Q: What does G0W0 from r2SCAN give for Mn3NbO8 (P1) (start: r²SCAN)?
A: The r2SCAN+G0W0 band gap is 1.20 eV, the spin-conserving Eg^dir (G0W0/r²SCAN) is 1.41 eV, the spin splitting of the conduction band edge (r2SCAN+G0W0) is 0.23 eV and the exchange splitting of the valence band maximum from G₀W₀ on top of r²SCAN is 0.91 eV.

Task: estimate the G0W0 from r2SCAN result for ilmenite-type NiTiO3 (start: r²SCAN).
Answer: r2SCAN+G0W0 band gap 3.71 eV, spin-conserving Eg^dir (G0W0/r²SCAN) 3.72 eV, spin splitting of the conduction band edge (r2SCAN+G0W0) 0.00 eV and exchange splitting of the valence band maximum from G₀W₀ on top of r²SCAN 0.00 eV

Task: estimate the G0W0 from r2SCAN result for Al3CrO6 (R3) (start: r²SCAN).
Answer: r2SCAN+G0W0 band gap 5.53 eV, spin-conserving Eg^dir (G0W0/r²SCAN) 5.53 eV, spin splitting of the conduction band edge (r2SCAN+G0W0) 0.00 eV and exchange splitting of the valence band maximum from G₀W₀ on top of r²SCAN 0.00 eV